DFT results

With r2SCAN-L, we obtain for BeZrIrAl (P42/mmc) a R(589 nm) of 53.18 %, a refractive index at 589 nm of 3.830, an extinction coefficient at 589 nm of 3.064, a refractive index at 193 nm of 1.616 and an extinction coefficient at 193 nm of 2.643.
With PBEsol, we obtain for Pb3Hg3S2Te4 (P4mm, no. 99) a R(589 nm) of 59.30 %, a refractive index at 193 nm of 1.187 and an extinction coefficient at 193 nm of 1.538.
With rev-vdW-DF2, we obtain for AgSbSe2 (P4mm) a R(589 nm) of 54.73 %, a refractive index at 589 nm of 2.165, an extinction coefficient at 589 nm of 3.019, a refractive index at 193 nm of 1.180 and an extinction coefficient at 193 nm of 1.680.
With r2SCAN, we obtain for Pt3CuAl4 (Pmmm) a R(589 nm) of 59.34 %, a refractive index at 589 nm of 2.456, an extinction coefficient at 589 nm of 3.495 and an extinction coefficient at 193 nm of 1.816.
With PBEsol, we obtain for Cu2GeP2 (I-42d) (on the lattice of Cu2SiP2) a R(589 nm) of 50.85 %, a refractive index at 589 nm of 5.383, an extinction coefficient at 589 nm of 1.752, a refractive index at 193 nm of 1.555 and an extinction coefficient at 193 nm of 2.468.
With LAK, we obtain for Ni3Sn-type Ti3In a R(589 nm) of 51.40 %, a refractive index at 589 nm of 2.943, an extinction coefficient at 589 nm of 2.946, a refractive index at 193 nm of 1.865 and an extinction coefficient at 193 nm of 2.332.
With PBEsol, we obtain for T′-lanthanum copper oxide (I4/mmm, no. 139) a R(589 nm) of 9.866 %, a refractive index at 589 nm of 1.875, an extinction coefficient at 589 nm of 0.236, a refractive index at 193 nm of 2.336 and an extinction coefficient at 193 nm of 1.165.
Calculations on Nb3Au5 intermetallic (P4/mmm, no. 123) with r2SCAN yield a R(589 nm) of 53.37 %, a refractive index at 589 nm of 3.711, an extinction coefficient at 589 nm of 3.105, a refractive index at 193 nm of 1.531 and an extinction coefficient at 193 nm of 2.257.
Calculations on In3B3N4As2 (Amm2, no. 38) (at the lattice parameters of Ga3B3N4As2) with rev-vdW-DF2 (remark: doubtful: the result may have an error that comes from the set-up or the analysis) yield a R(589 nm) of 18.40 %, a refractive index at 589 nm of 2.422 and an extinction coefficient at 589 nm of 0.403.
Calculations on Hf2Fe2Ir2AlGa (P-4m2, no. 115) with PBEsol yield a R(589 nm) of 52.19 %, a refractive index at 589 nm of 4.269, an extinction coefficient at 589 nm of 2.820 and a refractive index at 193 nm of 1.894.
With r2SCAN+rVV10, we obtain for Lu2Ge2O5 (P-3m1, no. 164) (at the lattice parameters of Sc2Ge2O5) a R(589 nm) of 22.18 %, a refractive index at 589 nm of 2.730, an extinction coefficient at 589 nm of 0.346, a refractive index at 193 nm of 1.916 and an extinction coefficient at 193 nm of 1.586.
With PBEsol, we obtain for La2Ir3RhGe4 (P-4m2) (at 5 GPa) a R(589 nm) of 50.14 %, a refractive index at 589 nm of 2.715, an extinction coefficient at 589 nm of 2.825, a refractive index at 193 nm of 2.098 and an extinction coefficient at 193 nm of 2.127.
Calculations on ZrPdNi2Si4 (zirconium palladium nickel silicide) (Pm, no. 6) with r2SCAN yield a R(589 nm) of 52.97 %, a refractive index at 589 nm of 3.542, an extinction coefficient at 589 nm of 3.081, a refractive index at 193 nm of 1.802 and an extinction coefficient at 193 nm of 2.510.
With PBEsol, we obtain for Y4SnGeSe2 (P2/m) (on the lattice of Sc4SnGeSe2) a R(589 nm) of 46.07 %, a refractive index at 589 nm of 2.833, an extinction coefficient at 589 nm of 2.514, a refractive index at 193 nm of 2.034 and an extinction coefficient at 193 nm of 1.967.
With N12, we obtain for MgTaCo2 (Fm-3m) a R(589 nm) of 57.51 %, a refractive index at 589 nm of 4.208, an extinction coefficient at 589 nm of 3.534, a refractive index at 193 nm of 1.128 and an extinction coefficient at 193 nm of 1.768.
Calculations on Cr2B (I4/mcm) (+2% uniaxial strain along [001]) with LDA yield a R(589 nm) of 59.49 %, a refractive index at 589 nm of 3.719, an extinction coefficient at 589 nm of 3.802, a refractive index at 193 nm of 1.313 and an extinction coefficient at 193 nm of 2.361.
With revTPSS, we obtain for Rb2SnCl4I2 (I4/mmm, no. 139) a R(589 nm) of 12.19 %, a refractive index at 589 nm of 2.069, an extinction coefficient at 589 nm of 0.078, a refractive index at 193 nm of 1.997 and an extinction coefficient at 193 nm of 0.787.
With HSE06+BSE, we obtain for CdSc2SnO6 (cadmium scandium tin oxide) (R3, no. 146) (uniaxial strain ∥ [0001]: -1%) a R(589 nm) of 14.22 % and a refractive index at 589 nm of 2.211.
With rev-vdW-DF2, we obtain for GaIn3P2Sb2 (Pm, no. 6) a R(589 nm) of 43.17 %, a refractive index at 589 nm of 4.466, an extinction coefficient at 589 nm of 1.248, a refractive index at 193 nm of 0.848 and an extinction coefficient at 193 nm of 2.204.
With TPSS, we obtain for LiCoN (lithium cobalt nitride) (Pmn2_1, no. 31) a R(589 nm) of 55.34 %, a refractive index at 589 nm of 3.086, an extinction coefficient at 589 nm of 3.309, a refractive index at 193 nm of 1.685 and an extinction coefficient at 193 nm of 1.702.
Calculations on MgGa2Te4 (I422) (at 4 GPa) with r2SCAN yield a R(589 nm) of 41.47 %, a refractive index at 589 nm of 4.327, an extinction coefficient at 589 nm of 1.093, a refractive index at 193 nm of 1.396 and an extinction coefficient at 193 nm of 2.516.
Calculations on In5N3As2 (I4/mmm, no. 139) with MS-B86bl yield a R(589 nm) of 42.89 %, a refractive index at 589 nm of 3.119, an extinction coefficient at 589 nm of 2.209, a refractive index at 193 nm of 1.419 and an extinction coefficient at 193 nm of 1.933.
With r2SCAN, we obtain for Pd5Al2 intermetallic (C2/c, no. 15) a R(589 nm) of 60.16 %, a refractive index at 589 nm of 2.173, an extinction coefficient at 589 nm of 3.428, a refractive index at 193 nm of 1.422 and an extinction coefficient at 193 nm of 1.442.
Calculations on Ir7Hg intermetallic (Fm-3m, no. 225) (ε_biax = -1.5% in the (111) plane) with r2SCAN yield a R(589 nm) of 75.72 %, a refractive index at 589 nm of 2.441, an extinction coefficient at 589 nm of 5.326, a refractive index at 193 nm of 1.177 and an extinction coefficient at 193 nm of 1.858.